ordered Hf0.5Zr0.5Ge in R-3m, rhombohedral | DFT (r2SCAN) | real part of the dielectric function at 633 nm: 6.0 | imaginary part of the dielectric constant at a wavelength of 633 nm: 21
Ti2Zn3Ga3 intermetallic in Pmmm, orthorhombic | DFT (r2SCAN) | number of electrons in occupied 3d states per Ti atom: 3.3 | barycentre of the filled part of the Ti 3d band referenced to the Fermi energy: -1.72 eV | number of electrons in occupied 3d states per Zn atom: 9.9 | barycentre of the filled part of the Zn 3d band referenced to the Fermi energy: -7.67 eV | number of electrons in occupied 4s states per Ga atom: 1.2 | barycentre of the filled part of the Ga 4s band referenced to the Fermi energy: -6.93 eV